CaF2 (Fm-3m), La on Ca's site, net spin 0 μB at charge +1 and 1 μB at charge 0 by DD-r²SCAN -> mass-weighted displacement ΔQ between the charge states (+1/0) 2.72 amu^½ Å, largest displacement of an atom between the charge states (+1/0) 0.18 Å
Si (silicon), silicon self-interstitial (Si_i), total spin moment of 0 μB in the 0 charge state and 1 μB in the -1 charge state by r2SCAN (remark: one charge would lose its carrier to a band) -> mass-weighted displacement ΔQ between the charge states (0/-1) 1.05 amu^½ Å, largest displacement of an atom between the charge states (0/-1) 0.07 Å
near-interface Si vacancy in SiO2/Si(111), 1.9 Å from interface 1 into the Si, bonded to 4 Si atoms by HSE06 (remark: one site in one model; a nearby site is lower; a lower state of another sort isn't counted; the carrier is trapped on other atoms nearby; this method missed its lab check; includes rebonding) -> mass-weighted displacement ΔQ between the charge states (0/-2) 11.3 amu^½ Å
HfZrO4 (HZO) (Pc, monoclinic), complex formed by substitutional magnesium on the hafnium site and a hydrogen interstitial defect (Mg_Hf–H_i), overall spin moment 1 μB when the defect charge is +2, 0 μB when it is +1, metastable arrangement when it is +1 by r2SCAN (remark: one charge would lose its carrier to a band) -> mass-weighted displacement ΔQ between the charge states (+2/+1) 2.72 amu^½ Å, largest displacement of an atom between the charge states (+2/+1) 0.19 Å
an O vacancy near the interface of SiO2 on relaxed Si0.25Ge0.75(001), 1.6 Å into the amorphous SiO2 from interface 2, at a site bonded to 2 Si by HSE06 (remark: one site in one model; one charge is only metastable; this method missed its lab check; includes rebonding) -> mass-weighted displacement ΔQ between the charge states (+1/0) 17.5 amu^½ Å
beta-silicon carbide, substitutional boron on the carbon site (B_C), total spin moment of 1 μB in the 0 charge state and 0 μB in the -1 charge state by DD-r²SCAN -> mass-weighted displacement ΔQ between the charge states (0/-1) 0.77 amu^½ Å, largest displacement of an atom between the charge states (0/-1) 0.08 Å
alpha-quartz germania, germanium vacancy (V_Ge), overall spin moment 0 μB when the defect charge is -2, 1 μB when it is -3, metastable arrangement when it is -2 by HSE06 (remark: one charge is never the lowest (negative U); an unsure charge correction) -> mass-weighted displacement ΔQ between the charge states (-2/-3) 19.54 amu^½ Å, largest displacement of an atom between the charge states (-2/-3) 1.63 Å
an O vacancy near the interface of HfO2/SiO2 on Si(110), 0.2 Å into the amorphous SiO2 from interface 1, the upper (110) face of Si against SiO2, at a site bonded to 2 Si by HSE06 (remark: one site in one model; one charge is only metastable; this method missed its lab check; includes rebonding) -> mass-weighted displacement ΔQ between the charge states (+1/0) 16.2 amu^½ Å
monoclinic hafnia, complex formed by substitutional carbon on the oxygen site and substitutional lanthanum on the hafnium site (C_O–La_Hf), O site in a shell of 4 Hf, mean radius 2.20 Å, charge states -1 and -2 with net moments of 0 μB and 1 μB respectively, the -2 state being metastable by DD-r²SCAN -> mass-weighted displacement ΔQ between the charge states (-1/-2) 5.65 amu^½ Å, largest displacement of an atom between the charge states (-1/-2) 0.53 Å
interstitial H near the interface of SiO2 on Si0.5Ge0.5(001) strained to Si, 0.6 Å deep in the amorphous SiO2 measured from interface #1, number of Si bonds 2 for charge +1 e and 1 for charge -1 e by HSE06 (remark: one site in one model; a metastable level; its rebonding leaves an atom further out short of a bond; this method missed its lab check; includes rebonding) -> mass-weighted displacement ΔQ between the charge states (+1/0) 6.4 amu^½ Å
monoclinic gallium(III) oxide, complex formed by substitutional calcium on the gallium site and an oxygen vacancy (Ca_Ga–V_O), Ga site: 6-fold O coordination, mean distance 2.00 Å, O site: 3-fold Ga coordination, mean distance 1.87 Å, net moment 1 μB (q = 0) and 0 μB (q = -1), metastable geometry for q = 0 by DD-r²SCAN (remark: one charge is never the lowest (negative U)) -> mass-weighted displacement ΔQ between the charge states (0/-1) 3.82 amu^½ Å, largest displacement of an atom between the charge states (0/-1) 0.29 Å
diamond (carbon), substitutional sodium (Na_C), overall spin moment 2 μB when the defect charge is +1, 3 μB when it is 0, metastable arrangement when it is +1 by HISS (remark: may be a broken-symmetry spin state) -> mass-weighted displacement ΔQ between the charge states (+1/0) 0.27 amu^½ Å, largest displacement of an atom between the charge states (+1/0) 0.03 Å
zinc-blende GaP (F-43m), Ta on Ga's site, net spin 0 μB at charge +2 and 1 μB at charge +1 by HISS -> mass-weighted displacement ΔQ between the charge states (+2/+1) 1.26 amu^½ Å, largest displacement of an atom between the charge states (+2/+1) 0.04 Å
GaAs (gallium arsenide), complex formed by substitutional carbon on the arsenic site and an arsenic vacancy (C_As–V_As), total spin moment of 0 μB in the +2 charge state and 1 μB in the +1 charge state by HSE06 (remark: one charge is never the lowest (negative U)) -> mass-weighted displacement ΔQ between the charge states (+2/+1) 5.56 amu^½ Å, largest displacement of an atom between the charge states (+2/+1) 0.55 Å
AlN (aluminum nitride), substitutional vanadium on the aluminum site, total spin moment of 0 μB in the +2 charge state and 1 μB in the +1 charge state by r2SCAN -> mass-weighted displacement ΔQ between the charge states (+2/+1) 0.83 amu^½ Å, largest displacement of an atom between the charge states (+2/+1) 0.07 Å
α-quartz SiO2 (P3221), Zr on Si's site next to interstitial O, net spin 2 μB at charge +2 and 1 μB at charge +1 by HSE06 (remark: it has rearranged away from the named sites) -> mass-weighted displacement ΔQ between the charge states (+2/+1) 7.97 amu^½ Å, largest displacement of an atom between the charge states (+2/+1) 1.11 Å
wurtzite GaN (P63mc), Ca on Ga's site next to P on N's site, net spin 0 μB at charge +1 and 1 μB at charge 0, in a metastable form at charge +1 by DD-r²SCAN (remark: it has rearranged away from the named sites) -> mass-weighted displacement ΔQ between the charge states (+1/0) 12.91 amu^½ Å, largest displacement of an atom between the charge states (+1/0) 1.02 Å
interstitial O at the interfaces of SiO2 with both polar surfaces of 4H-SiC, SiO2/4H-SiC(000-1) C-face interface 2, 0.6 Å into the amorphous SiO2, neighbours 2 Si at q = 0 and 2 Si at q = -2 by HSE06 (remark: one site in one model; includes a wider rearrangement of the stack; its rebonding leaves an atom further out short of a bond; the defect moves or rebonds away from this site; not converged with the cell's size; this method missed its lab check; includes rebonding) -> mass-weighted displacement ΔQ between the charge states (0/-2) 8.3 amu^½ Å
A-lanthana, substitutional germanium on the lanthanum site (Ge_La), overall spin moment 1 μB when the defect charge is 0, 0 μB when it is -1, metastable arrangement when it is -1 by DD-r²SCAN (remark: one charge is never the lowest (negative U)) -> mass-weighted displacement ΔQ between the charge states (0/-1) 4.99 amu^½ Å, largest displacement of an atom between the charge states (0/-1) 0.66 Å
N on O's site near the interface of amorphous HfO2 on amorphous InGa3Zn2O8, 0.6 Å into the amorphous InGa3Zn2O8 from interface 1, at a site bonded to 1 Ga + 1 Hf + 1 Zn by HSE06 (remark: one site in one model; one charge is only metastable; the glass itself may hold the carrier; includes a wider rearrangement of the stack; not converged with the cell's size; this method missed its lab check; includes rebonding) -> mass-weighted displacement ΔQ between the charge states (+1/0) 23.2 amu^½ Å
alpha-aluminum oxide (R-3c, rhombohedral), substitutional cobalt on the aluminum site (Co_Al), total spin moment of 1 μB in the +1 charge state and 0 μB in the 0 charge state by r2SCAN -> mass-weighted displacement ΔQ between the charge states (+1/0) 0.76 amu^½ Å, largest displacement of an atom between the charge states (+1/0) 0.05 Å
an S vacancy near the interface of h-BN on monolayer MoS2, 1.5 Å into the monolayer MoS2 from interface 2, at a site bonded to 3 Mo by HSE06+D3(BJ) (remark: one site in one model; includes a wider rearrangement of the stack; not converged with the cell's size; this method missed its lab check) -> mass-weighted displacement ΔQ between the charge states (+1/0) 1.6 amu^½ Å
β-silicon nitride (P63/m, hexagonal), complex formed by substitutional carbon on the silicon site and substitutional germanium on the silicon site (C_Si–Ge_Si), total spin moment of 1 μB in the -1 charge state and 0 μB in the -2 charge state by HSE06 -> mass-weighted displacement ΔQ between the charge states (-1/-2) 2.26 amu^½ Å, largest displacement of an atom between the charge states (-1/-2) 0.39 Å
tetragonal SrTiO3 (I4/mcm), Ru on Ti's site, net spin 2 μB at charge 0 and 1 μB at charge -1 by DD-r²SCAN (remark: depends on the cell's size; may include a distortion of the host itself) -> mass-weighted displacement ΔQ between the charge states (0/-1) 1.53 amu^½ Å, largest displacement of an atom between the charge states (0/-1) 0.09 Å
MgO (magnesium oxide), substitutional vanadium on the magnesium site, total spin moment of 2 μB in the +1 charge state and 3 μB in the 0 charge state by DD-r²SCAN -> mass-weighted displacement ΔQ between the charge states (+1/0) 1.11 amu^½ Å, largest displacement of an atom between the charge states (+1/0) 0.10 Å
cubic Y2O3 (Ia-3), vanadium (V, which isn't a vacancy) on Y's site, on the Y site with 6 O neighbours at a mean 2.28 Å, net spin 2 μB at charge 0 and 3 μB at charge -1 by DD-r²SCAN -> mass-weighted displacement ΔQ between the charge states (0/-1) 1.83 amu^½ Å, largest displacement of an atom between the charge states (0/-1) 0.16 Å
arsenic on the gallium site near the Al2O3/In0.5Ga0.5As(110) interface, 0.9 Å from interface 2 toward the In0.5Ga0.5As bulk, bottom (110) In0.5Ga0.5As/Al2O3 boundary, bonds to 3 As + 1 O by HSE06 (remark: one site in one model; one charge is only metastable; includes a wider rearrangement of the stack; not converged with the cell's size; this method missed its lab check; includes rebonding) -> mass-weighted displacement ΔQ between the charge states (0/-1) 13.8 amu^½ Å
anatase (titanium dioxide), substitutional cobalt on the titanium site (Co_Ti), overall spin moment 1 μB when the defect charge is 0, 2 μB when it is -1, metastable arrangement when it is -1 by HISS (remark: the same atoms are lower as another defect; a lower electronic state was found) -> mass-weighted displacement ΔQ between the charge states (0/-1) 1.70 amu^½ Å, largest displacement of an atom between the charge states (0/-1) 0.17 Å